Calculations on gaseous InHF2 (name: difluorohydridoindium) with binary-encounter-Bethe (BEB) theory on G0W0 levels//ωB97X-D3(BJ) (remark: this method missed its lab check) yield a peak total electron-impact ionisation cross-section of 6.85 Å². With binary-encounter-Bethe (BEB) theory on G0W0 levels//ωB97X-D3(BJ), we obtain for gaseous S(NHMe)(NEtMe) (name: (ethylmethylamido)(methylamido)sulfur) (remark: this method missed its lab check) a peak total electron-impact ionisation cross-section of 21.0 Å².